- aqueous-phase reaction of Si(OH)3-OH with water that breaks the Si–O bond, pure water, 2 explicit water molecules added, via the associative pathway: r2SCAN-D4/SMD//B3LYP-D4 (remark: this method missed its lab check) Gibbs energy barrier at 25 °C (largest rise from the reactants or any minimum reached first) 82.4 kJ/mol, log10 of the Eyring rate per bond in s⁻¹ (25 °C, in pure water) -1.6
- the product complex of the gas-phase abstraction Cu(dmap)2 + OH → Cu(CH3N(CH3)CH2C(CH3)O)(dmap) + H2O, singlet; dmap: 1-dimethylamino-2-propoxide: PW6B95-D3(BJ)//ωB97X-D3(BJ) (remark: not checked against measurements) enthalpy at 298 K relative to the separated reactants -271.0 kJ/mol
- SiH3Cl* → SiH3* + Cl* on NiSi2(111), Si-terminated, 7.8 CO nm⁻² precoverage, surface cell area 1.15 nm²: harmonic transition-state theory on optB88-vdW//rev-vdW-DF2 (remark: the same calculation in rev-vdW-DF2 missed its lab check on clean surfaces' barriers; the layer has a lower arrangement that the search missed; the surface itself rearranges; counts from the reactant's rearranged layer; the top may be too high, as its layer is in a higher form than the reactant's; the layer is metastable) log10 of the reaction probability per collision from the gas (300 °C, if the layer doesn't block it) -10.8
- near-interface Si dangling bond backed by three C, Al2O3 on 4H-SiC(0001), 0.8 Å into the 4H-SiC from interface 1, the Si face, (0001), of 4H-SiC against Al2O3, total charge 0, reaction: Si• + HCl → Si-Cl + H: DFT-HSE06 (remark: one path at one site in one model; the path dips below its end; not checked against measurements) energy of the final state relative to the neutral dangling bond alone and HCl in the gas 0.50 eV
- GaAs, C_{i} center, charge 0, Cs but nearly C2v symmetry, local vibrational mode: the highest of 2, mainly a stretch of As-C: DFT-r2SCAN (remark: the ground state's spin is unsure) share of the mode's kinetic energy (on the defect's C) 0.89, share of the mode's kinetic energy (on an As 1.84 Å from the defect's C) 0.10, angle of the motion from a ⟨100⟩ direction (for the defect's C) 10 degrees
- P42/mnm SnO2 with [I_O] = 1.7×10²¹ cm⁻³ (3.12% of O sites), periodic neutral dopants, r2SCAN lattice of the undoped material, dopant site symmetry m, SOC not included: HSE06 on r2SCAN geometries (remark: not checked against measurements; the host is distorted throughout the cell; another form is close in energy, and other methods may prefer it) band velocity relative to the undoped band's (corrected for the array's band folding, at the Fermi surface) 0.96, spectral weight kept by the unfolded band (at the Fermi surface) 89 %, share of the band on I (at the Fermi surface) 3.2 %, share of the band on the replaced atom before doping (at the Fermi surface) 1.5 %
- pristine Ni(111), ordered monolayer of the phosphonic acid C2H7O3P (R-PO(OH)2 → RPO3H* + ½ H2, R = ethyl), surface density 3.21 molecules per nm², 1 in each cell: BEEF-vdW on rev-vdW-DF2 geometries (remark: this kind of calculation missed its lab check; such changes were mostly too negative) change in work function on coating -1.20 eV
- amorphous silicon oxycarbide with 9% C and no H (modelled as Si42C10O64), reaction Si-C + CH3OH → Si-OCH3 + H-C of one molecule with one Si-C bond, at one 1.94 Å bond picked for a low transition state, with the attacked Si bonded to 3 O and 1 C, and the leaving C to 4 Si at angles of 106°, 110° and 114° to the bond: PBE0-D3(BJ) on r2SCAN+rVV10 geometries (remark: not checked against measurements; the glass is a bond-switching model) energy of the molecule beside the bond before it reacts (relative to the free gas and the empty glass) -0.65 eV
- VSi2 in P6222, freestanding 0.41 nm thick membrane with (10-11) surface orientation, made, 9-layer slab, Si-terminated on both sides, outermost Si–Si interlayer spacing 0.60 Å before relaxation: DFT-r2SCAN (remark: not checked against measurements; magnetic here, unlike the bulk, perhaps spuriously) excess energy over the bulk crystal (0 K, surplus atoms referred to diamond Si) 0.804 eV/atom, excess energy per nominal surface area (0 K, surplus atoms referred to diamond Si) 2.10 J/m²
- zinc-blende GaP in F-43m, vacancy of P next to interstitial H, charge +1, spin 1/2, about Cs symmetry, nucleus: Ga with 4 P at 2.36 to 2.38 Å, 3.87 Å from the atom with the most spin, mean of 2 alike: DFT-HSE06 (remark: this charge is never the stable one; the isotropic part lacks core polarization) principal ⁶⁹Ga hyperfine value (smallest in size) 68.3 MHz, principal ⁶⁹Ga hyperfine value (middle in size) 69.6 MHz, principal ⁶⁹Ga hyperfine value (largest in size) 79.6 MHz
- the aqueous cleavage of the Si-Si bond of SiH(OSiH3)(SiH3)-SiH3 (a cluster model of silicon's native oxide) by HF with H3O⁺, 3 further explicit waters, etchant at 1 mol/L, its parts already together, direct path with no adduct: PBE0-D3(BJ)/SMD//B3LYP-D4 (remark: this method missed its lab check; the change with temperature is unreliable) log10 of the Eyring rate per bond in s⁻¹ (80 °C, 1 mol/L of preassociated etchant) -8.0
- amorphous Al2O3 on amorphous InGaZnO4, Al atom (bonded to 5 O at 1.80 to 2.00 Å; bonded to the added O; 3.5 Å into the amorphous Al2O3 from the interface) at interstitial O (charge -2; 1.8 Å into the amorphous Al2O3 from the interface) in a stack: r2SCAN ΔSCF on HSE06 geometries (remark: atoms' shifts narrowly missed their lab check; one small model of the interface; includes a wider rearrangement of the stack; atoms move off their sites; the frozen core made Al's shifts 12% off in test molecules) core-level Al 2p binding-energy shift (relative to the same atom without the defect) -0.19 eV
- CH3OH* dissociation to CH3O* + H* on PF3/Rh(111) with 3.0 PF3 species/nm², surface cell area 1.01 nm²: harmonic transition-state theory on r2SCAN+rVV10//rev-vdW-DF2 (remark: the same calculation in rev-vdW-DF2 missed its lab check on clean surfaces' barriers; any barrier to entering the layer is left out; the slab's lower magnetic state isn't used) log10 of the reaction probability per collision from the gas (300 °C, if the layer doesn't block it) -2.0
- amorphous multicomponent oxide with In, Ga and Zn cations in a mole ratio of 10:1:1, Ga atom (with a share of the trapped electrons; neighbours O at 1.89, 1.89 and 1.95 Å; nearest metal In at 2.88 Å; 1.5 Å from the defect) at an O vacancy (charge 0; the missing O was bonded to 3 In and 1 Ga; nearest metals Ga at 1.5 Å, In at 2.2 Å, In at 2.2 Å, In at 2.8 Å and In at 3.6 Å): DFT-r2SCAN (remark: not checked against measurements; a learned potential made the glass; the structure isn't a minimum in HSE06; includes a lasting rearrangement of the glass; with the core hole its sign may differ) initial-state Ga 1s binding-energy shift (relative to its element's mean in the defect-free film) 0.19 eV, initial-state Ga 1s binding-energy shift (relative to the same atom without the defect) 0.16 eV
- oxygen vacancy in amorphous In–Ta–O (In:Ta = 5:1), site-averaged value: DFT-HSE06 (remark: a learned potential made the glass; not checked against measurements) lowest single-hop barrier (charge +2, the vacancy moves) 0.62 eV
- MoP in P-6m2, Si_{P} center: optB86b-vdW on r2SCAN geometries (remark: not checked against measurements) solution energy (against bulk Si and bulk P) 0.73 eV